Computed values

compound, case, method, remark, result
elementary step SiF2I2* → SiF2I* + I* over the silicon-terminated (021) facet of C49-phase TiSi2 (axis convention a < c < b), -, r²SCAN+rVV10//rev-vdW-DF2, the same calculation in rev-vdW-DF2 missed its lab check, "ETS − EIS, with the adsorbed reactant as initial state 0.24 eV; Ea,app (from the gas-phase reactant) -0.21 eV"
"H-transfer step from adsorbed CH3CNHCH2 to the Ru(10-15) surface, CH3CNHCH2* → CH3CNHCH* + H*", -, optB88-vdW//rev-vdW-DF2, the same calculation in rev-vdW-DF2 missed its lab check, "ETS − EIS, with the adsorbed reactant as initial state 0.61 eV"
"H-transfer step from adsorbed HCOO to the Rh(111) surface, HCOO* → CO2* + H*", -, rev-vdW-DF2, this method missed its lab check, "ETS − EIS, with the adsorbed reactant as initial state 0.89 eV"
the reaction N2* → 2 N* on Mo(110) precovered with 23.2 B per nm², 1.12 nm² cell, r²SCAN+rVV10//rev-vdW-DF2, the same calculation in rev-vdW-DF2 missed its lab check on clean surfaces' barriers, "ETS − EIS, with the adsorbed reactant as initial state 0.22 eV; reverse reaction barrier with respect to separately adsorbed products 2.58 eV; Ea,app (from the gas-phase reactant) -0.10 eV; change in transition-state energy from the clean surface, with both energies relative to the gas 1.01 eV"